First-principles data

- tetragonal Ag2Cs3Cl (P4/mmm): SevenNet-l3i5 (machine-learned potential) mean atomic volume 43.1 Å³ per atom
- cubic GaCuRhMg (F-43m): HSE12s (remark: without LO-TO splitting) highest Γ-point phonon frequency 300 cm-1
- tetragonal Mg4Na2Cs2SbAs3 (I4mm), under biaxial strain of -3.6% in the (001) plane: PBEsol calculated band gap 0.82 eV
- YGa2AlN4 (Pmm2): RPA@r²SCAN enthalpy of formation -0.98 eV atom⁻¹